Simulation summary

We ran r²SCAN on Mo4N3 in I4/mmm, #139 and found that its formation enthalpy is -0.24 eV per atom. When IrCuZnSn in I-4m2 is calculated with LDA, the calculated electronic band gap is 0.00 eV. We ran rVV10 on ZnIr3 in Cmmm, #65 and found that its density of states within about 0.2 eV of the Fermi energy is 0.942 states/eV per atom and its mean Fermi speed is 4.259 10⁵ m/s. We ran PBEsol on Be2ZnSe3 in Cc and found that its formation enthalpy is -0.75 eV per atom.